Simulation summary

When the (110) Au1 Pd4 W1 surface [Pmmm, orthorhombic] (4.5 Å thick film) is calculated with r²SCAN+D3(BJ)-ATM+SOC (remark: doubtful: it includes the strain energy of another functional's geometry), the surface energy σ is 1.80 J/m2.